First-principles data

| formula | symmetry | case | functional | remark | result |
|---|---|---|---|---|---|
| amorphous InGaZnO₄ generated with a cooling rate of 270 K/ps | - | In atom (bonded to 6 O at 2.08 to 2.40 Å), melt-quench model no. 6, without defects | HSE06 on r²SCAN geometries | such values missed their lab check, which had only other elements; a learned potential made the glass; the sign means little, as η is near 1 | ¹¹⁵In nuclear quadrupole coupling constant (C_Q) 196 MHz |
| a-Ga-Zn-O (cation ratio Ga:Zn = 1:2) | - | Zn atom (neighbours O at 1.93, 1.94, 1.96 and 1.97 Å; nearest metal Zn at 2.78 Å; 4.0 Å from the defect) at an O vacancy (charge +1; the missing O was bonded to 1 Ga and 3 Zn; nearest metals Zn at 2.0 Å, Zn at 2.1 Å, Zn at 2.3 Å, Zn at 3.0 Å and Ga at 3.0 Å) | r²SCAN | a learned potential made the glass; this form is never the stable one in HSE06 | Ns↑ − Ns↓ in the atom's PAW sphere -0.002 electrons; p-orbital spin population in the atom's PAW sphere -0.002 electrons; local d spin magnetization in the PAW sphere 0.003 electrons |
| Si(110) with adsorbed H covering the rest of the surface | - | band of the bend of SiH bonded to three Si (the lower in wavenumber of 2 such; one mode per cell) at the reacting site before the step SiH3CH3(g) → SiH2CH3* + H* (at two bonded surface atoms (bare Si and bare Si)), 1.3 nm² surface cell | rev-vdW-DF2 | not checked against measurements | infrared band strength per cell for out-of-plane polarisation 0.5 km/mol |
| trigonal Pd₂In₃ | P3̄m1, No. 164 | Fuchs–Sondheimer p = 0, no grain-boundary scattering, averaged over orientations | RPBE + a Boltzmann size-effect model | not checked against measurements; its bulk resistivity comes from a calculation that missed its lab check | resistivity at 295 K for a film thickness of 5 nm 28.9 μΩ·cm; resistivity at 295 K for a film thickness of 10 nm 21.4 μΩ·cm; resistivity at 295 K for a film thickness of 20 nm 17.4 μΩ·cm; resistivity at 295 K for a film thickness of 50 nm 15.0 μΩ·cm |
| amorphous gallium zinc oxide (1:5 Ga:Zn) with one O replaced by N | - | mean across sites, EF at CBM, reservoirs ½N₂ and ½O₂ | r²SCAN | a learned potential made the glass; not checked against measurements, and a related check on crystals missed | defect formation energy E^f[X^q] for q = +1 5.56 eV; defect formation energy E^f[X^q] for q = -1 3.87 eV |
| orthorhombic YPd₂Ge | Pnma, No. 62 | structure relaxed with r2SCAN, axes chosen so that a > b > c | HSE06 | - | Fermi velocity averaged over the Fermi surface 4.45 ×10⁵ m/s |
| gaseous CoF3⁺ | - | sextet, cation of: cobalt trifluoride | PBE0-D3(BJ)//ωB97X-D3(BJ) | a ground state's spin is unsure | relative electronic energy of the quartet state (sextet = 0) 0.14 eV |
| clean ruthenium (0001) surface | - | inhibitor layer of butylamine (bound by BuNH2 → C4H10N* + ½ H2), surface cell area 1.57 nm² | rev-vdW-DF2//r²SCAN+rVV10 | r2SCAN+rVV10 missed its lab check on layers' densities and losses | reaction energy per newly adsorbed molecule as the surface density rises from 0 to 0.6 molecules/nm² -1.25 eV; reaction energy per newly adsorbed molecule as the surface density rises from 0.6 to 1.3 molecules/nm² -1.00 eV; reaction energy per newly adsorbed molecule as the surface density rises from 1.3 to 1.9 molecules/nm² -0.87 eV; reaction energy per newly adsorbed molecule as the surface density rises from 1.9 to 2.5 molecules/nm² -0.61 eV; reaction energy per newly adsorbed molecule as the surface density rises from 2.5 to 3.2 molecules/nm² -0.04 eV |
| *SiH₃F → *SiH₃ + *F on TaSi₂(101̄2) (Si-terminated) | - | - | harmonic transition-state theory on rev-vdW-DF2 | this method missed its lab check on barriers | log10 of the forward rate constant in s⁻¹ at 200 °C 7.6; log10 of the forward rate constant in s⁻¹ at 300 °C 8.4; log10 of the forward rate constant in s⁻¹ at 400 °C 9.1; lg(k_rev/s⁻¹) at 300 °C, site-normalised, unit coverages 7.9; log10 of the probability of reaction per surface impingement from the gas at 300 °C -0.3 |
| bare monoclinic HfO2(-111) | - | reaction Hf(SCH3)4* + 4 H* (on O) → Hf vacancy holding 4 H + Hf(SCH3)4(g) at a top Hf atom (originally bonded to 6 O), 1.31 nm² cell | r²SCAN+rVV10 | not checked against measurements; a state may be metastable; the last uptake includes an O atom's return to its site | desorption energy (E_des) of the etch product 5.01 eV |
| substitutional B at the Ni site 4.2 Å below the Al/Ni-terminated NiAl(110) surface | - | - | rev-vdW-DF2 | - | height of the boron atom over the uppermost atoms of the pristine surface -4.16 Å; B displacement from the ideal lattice site 0.01 Å; r(B–nearest Al) 2.42 Å; r(B–nearest Ni) 2.87 Å; atoms-in-molecules (AIM) charge of boron -1.78 e; max. host atom displacement 0.07 Å |
| amorphous SiCN:H dielectric whose H atomic fraction is 21% (represented by Si₄₆N₃₂C₂₆H₂₈) | - | one Ne atom | transition-state theory on PBE0-D3(BJ) on r²SCAN+rVV10 geometries | not checked against measurements; the glass is a bond-switching model; uncertain by an order of magnitude or more; a real film may be far more permeable; in some cells the top is approximate, as no saddle converged | lg P at 25 °C (permeability P in mol/(m·s·Pa), dilute permeant, median over 5 cells) -31.7; lg P at 200 °C (permeability P in mol/(m·s·Pa), dilute permeant, median over 5 cells) -25.1; lg P at 400 °C (permeability P in mol/(m·s·Pa), dilute permeant, median over 5 cells) -21.8 |
| tetragonal (P42/nmc) Hf0.5Zr0.5O2 with Ca on 6.25% of the cation sites and compensating vacancies on 3.12% of the O sites | - | stress-free, one quasi-random Hf15Zr15Ca2O62 cell | LDA | not checked against measurements; the tetragonal cell is distorted, and is tetragonal only on average | shortest pseudocubic lattice parameter 5.051 Å; median of the three pseudocubic lattice parameters 5.056 Å; longest pseudocubic lattice constant 5.090 Å |
| vacant O site near the boundary between a nitrided SiO₂ film and the polar faces of the 4H polytype of SiC | - | defect 5.5 Å deep in amorphous SiO₂ from interface no. 1, nitridated SiO₂ on the Si face of (0001) 4H-SiC, at a site bound to 2 Si | HSE06 | one site in one model; not converged with the cell's size; this method missed its lab check; includes rebonding | 1D configuration coordinate offset ΔQ, charge states +2/0 18.1 amu^½ Å |
| amorphous SiO₂ with 4.1 OH per 100 Å² of surface | - | MoO2Cl2 adsorbed on a full inhibitor layer of CF3COOH (bound by CF3COOH + OH* → C2O2F3* + H2O; 3.4 per nm²), less one molecule per cell,, surface cell area 1.45 nm² | optB88-vdW//r²SCAN+rVV10 | not checked against measurements; one patch of a glass that a learned potential made; the slab has a lower form | molecular ΔE_ads (negative for binding) -0.80 eV |
| gas-phase reaction SiH3(nBu) → SiH3 + nBu | - | - | a collision-limit estimate on PBE0-D3(BJ) | not checked against measurements | log10 of an upper bound on the high-pressure rate constant in s⁻¹ at 200 °C -18.3; log10 of an upper bound on the high-pressure rate constant in s⁻¹ at 300 °C -11.8; log10 of an upper bound on the high-pressure rate constant in s⁻¹ at 400 °C -7.2 |